Calculated properties

formula & symmetry & method & result \\
\hline
Cu2GeSe4 & I-42m & r2SCAN meta-GGA & V$_{zz}$(Cu) 0.15 ×10²¹ V/m²; (V$_{xx}$ − V$_{yy}$)/V$_{zz}$ at the Cu site 0.00; size of the Cu NMR quadrupolar coupling C$_Q$ 0.819 MHz; highest NQR transition frequency for Cu 0.410 MHz; V$_{zz}$(Ge) 0.09 ×10²¹ V/m²; (V$_{xx}$ − V$_{yy}$)/V$_{zz}$ at the Ge site 0.00 \\
(NF4)(BF4) & Pbcm & r²SCAN+rVV10 & V$_{zz}$(B) 0.07 ×10²¹ V/m²; (V$_{xx}$ − V$_{yy}$)/V$_{zz}$ at the B site 0.19; size of the B NMR quadrupolar coupling C$_Q$ 0.068 MHz; highest NQR transition frequency for B 0.034 MHz; V$_{zz}$(N) 0.10 ×10²¹ V/m²; (V$_{xx}$ − V$_{yy}$)/V$_{zz}$ at the N site 0.15 \\
Hf$_2$ON$_2$ & Cc, No. 9 & r2SCAN meta-GGA & V$_{zz}$(O) -2.10 ×10²¹ V/m²; (V$_{xx}$ − V$_{yy}$)/V$_{zz}$ at the O site 0.53; size of the O NMR quadrupolar coupling C$_Q$ 1.30 MHz; highest NQR transition frequency for O 0.372 MHz \\
C$_{28}$H$_{26}$N$_2$O$_4$Ti & C2, No. 5 & r²SCAN+rVV10 & V$_{zz}$(N) 1.48 ×10²¹ V/m²; (V$_{xx}$ − V$_{yy}$)/V$_{zz}$ at the N site 0.91; size of the N NMR quadrupolar coupling C$_Q$ 0.730 MHz; highest NQR transition frequency for N 0.713 MHz; V$_{zz}$(Ti) -2.60 ×10²¹ V/m²; (V$_{xx}$ − V$_{yy}$)/V$_{zz}$ at the Ti site 0.87 \\
Zn$_2$FeRh$_3$O$_8$ & R$\bar{3}$m, No. 166 & r²SCAN+U & V$_{zz}$(Rh) 1.58 ×10²¹ V/m²; (V$_{xx}$ − V$_{yy}$)/V$_{zz}$ at the Rh site 0.18 \\
Rb$_2$CoBr$_2$F$_2$ & C2/m, No. 12 & r²SCAN+U+rVV10 & V$_{zz}$(F) 7.16 ×10²¹ V/m²; (V$_{xx}$ − V$_{yy}$)/V$_{zz}$ at the F site 0.40 \\
NaPbScF6 & P-31c & r2SCAN meta-GGA & V$_{zz}$(Sc) 1.01 ×10²¹ V/m²; (V$_{xx}$ − V$_{yy}$)/V$_{zz}$ at the Sc site 0.00; size of the Sc NMR quadrupolar coupling C$_Q$ 5.38 MHz; highest NQR transition frequency for Sc 1.15 MHz; V$_{zz}$(F) 3.70 ×10²¹ V/m²; (V$_{xx}$ − V$_{yy}$)/V$_{zz}$ at the F site 0.57 \\
Gd$_2$GeO$_5$ & P2$_1$/c, No. 14 & r2SCAN meta-GGA & V$_{zz}$(Ge) 8.78 ×10²¹ V/m²; (V$_{xx}$ − V$_{yy}$)/V$_{zz}$ at the Ge site 0.74; size of the Ge NMR quadrupolar coupling C$_Q$ 41.6 MHz; highest NQR transition frequency for Ge 6.62 MHz \\
PdTeSe4 & C2/m & r²SCAN+rVV10 & V$_{zz}$(Te) -102 ×10²¹ V/m²; (V$_{xx}$ − V$_{yy}$)/V$_{zz}$ at the Te site 0.10 \\
Ba₄YMn₃O₁₂ & R3̄m & r²SCAN+U & V$_{zz}$(Y) 0.83 ×10²¹ V/m²; (V$_{xx}$ − V$_{yy}$)/V$_{zz}$ at the Y site 0.92 \\
Ag5Br4F & R3m & r²SCAN+rVV10 & V$_{zz}$(F) 0.38 ×10²¹ V/m²; (V$_{xx}$ − V$_{yy}$)/V$_{zz}$ at the F site 0.00 \\
BaRh$_4$Sb$_2$O$_{12}$ & I4/m, No. 87 & r2SCAN meta-GGA & V$_{zz}$(Sb) 7.03 ×10²¹ V/m²; (V$_{xx}$ − V$_{yy}$)/V$_{zz}$ at the Sb site 0.21; size of the Sb NMR quadrupolar coupling C$_Q$ 92.4 MHz; highest NQR transition frequency for Sb 27.5 MHz \\
SmNiIn & P$\bar{6}$2m, No. 189 & r2SCAN meta-GGA & V$_{zz}$(In) -2.63 ×10²¹ V/m²; (V$_{xx}$ − V$_{yy}$)/V$_{zz}$ at the In site 0.18; size of the In NMR quadrupolar coupling C$_Q$ 49.1 MHz; highest NQR transition frequency for In 8.16 MHz \\
Ba$_2$Pd$_6$AuGe & C2/m, No. 12 & r2SCAN meta-GGA & V$_{zz}$(Ba) 1.84 ×10²¹ V/m²; (V$_{xx}$ − V$_{yy}$)/V$_{zz}$ at the Ba site 0.47; size of the Ba NMR quadrupolar coupling C$_Q$ 10.5 MHz; highest NQR transition frequency for Ba 5.44 MHz; V$_{zz}$(Ge) -13.2 ×10²¹ V/m²; (V$_{xx}$ − V$_{yy}$)/V$_{zz}$ at the Ge site 0.30 \\
Sc2FeAuC & P4/mmm & r2SCAN meta-GGA & V$_{zz}$(C) -1.71 ×10²¹ V/m²; (V$_{xx}$ − V$_{yy}$)/V$_{zz}$ at the C site 0.00 \\
La$_3$Ni$_2$Zn & P2$_1$/c, No. 14 & r2SCAN meta-GGA & V$_{zz}$(Zn) 2.97 ×10²¹ V/m²; (V$_{xx}$ − V$_{yy}$)/V$_{zz}$ at the Zn site 0.76; size of the Zn NMR quadrupolar coupling C$_Q$ 8.76 MHz; highest NQR transition frequency for Zn 2.41 MHz \\
BiMgVO5 & P21/c & r2SCAN meta-GGA & V$_{zz}$(Bi) -62.3 ×10²¹ V/m²; (V$_{xx}$ − V$_{yy}$)/V$_{zz}$ at the Bi site 0.49; size of the Bi NMR quadrupolar coupling C$_Q$ 636 MHz; highest NQR transition frequency for Bi 104 MHz; V$_{zz}$(Mg) 0.74 ×10²¹ V/m²; (V$_{xx}$ − V$_{yy}$)/V$_{zz}$ at the Mg site 0.67 \\
Sr$_2$Ca$_3$Pt$_4$ & P2$_1$/c, No. 14 & r2SCAN meta-GGA & V$_{zz}$(Sr) -1.45 ×10²¹ V/m²; (V$_{xx}$ − V$_{yy}$)/V$_{zz}$ at the Sr site 0.99; size of the Sr NMR quadrupolar coupling C$_Q$ 10.7 MHz; highest NQR transition frequency for Sr 1.63 MHz \\
MgZr4S8 & C2/m & r2SCAN meta-GGA & V$_{zz}$(Mg) -0.62 ×10²¹ V/m²; (V$_{xx}$ − V$_{yy}$)/V$_{zz}$ at the Mg site 0.01; size of the Mg NMR quadrupolar coupling C$_Q$ 2.97 MHz; highest NQR transition frequency for Mg 0.892 MHz \\
Ni$_3$Bi$_2$Se$_2$ & R$\bar{3}$m, No. 166 & r2SCAN meta-GGA & V$_{zz}$(Ni) 0.88 ×10²¹ V/m²; (V$_{xx}$ − V$_{yy}$)/V$_{zz}$ at the Ni site 0.65; size of the Ni NMR quadrupolar coupling C$_Q$ 3.46 MHz; highest NQR transition frequency for Ni 1.85 MHz; V$_{zz}$(Se) 0.79 ×10²¹ V/m²; (V$_{xx}$ − V$_{yy}$)/V$_{zz}$ at the Se site 0.00 \\
Y$_3$Mg$_3$PdCuZn & P$\bar{6}$, No. 174 & r2SCAN meta-GGA & V$_{zz}$(Y) 3.11 ×10²¹ V/m²; (V$_{xx}$ − V$_{yy}$)/V$_{zz}$ at the Y site 0.00; V$_{zz}$(Mg) -0.17 ×10²¹ V/m²; (V$_{xx}$ − V$_{yy}$)/V$_{zz}$ at the Mg site 0.95; size of the Mg NMR quadrupolar coupling C$_Q$ 0.818 MHz; highest NQR transition frequency for Mg 0.218 MHz \\
Ca4Pt7Ge6 & Im-3m & r2SCAN meta-GGA & V$_{zz}$(Ca) 5.28 ×10²¹ V/m²; (V$_{xx}$ − V$_{yy}$)/V$_{zz}$ at the Ca site 0.00; size of the Ca NMR quadrupolar coupling C$_Q$ 5.21 MHz; highest NQR transition frequency for Ca 1.12 MHz; V$_{zz}$(Ge) 2.05 ×10²¹ V/m²; (V$_{xx}$ − V$_{yy}$)/V$_{zz}$ at the Ge site 0.00 \\
Na$_2$ZrI$_6$ & R$\bar{3}$, No. 148 & r²SCAN+rVV10 & V$_{zz}$(Na) 0.042 ×10²¹ V/m²; (V$_{xx}$ − V$_{yy}$)/V$_{zz}$ at the Na site 0.00; size of the Na NMR quadrupolar coupling C$_Q$ 0.105 MHz; highest NQR transition frequency for Na 0.052 MHz; V$_{zz}$(Zr) -0.77 ×10²¹ V/m²; (V$_{xx}$ − V$_{yy}$)/V$_{zz}$ at the Zr site 0.00 \\
Ra3V2S8 & R-3m & r²SCAN+rVV10 & V$_{zz}$(V) -1.63 ×10²¹ V/m²; (V$_{xx}$ − V$_{yy}$)/V$_{zz}$ at the V site 0.00; size of the V NMR quadrupolar coupling C$_Q$ 2.05 MHz; highest NQR transition frequency for V 0.438 MHz \\